{"formula": "TiZr2VSi4", "sg": "Pmm2", "xc": "vdW-DF-cx", "density of electronic states g(E) within roughly 0.2 eV on either side of the Fermi level [states/eV per atom]": 0.569}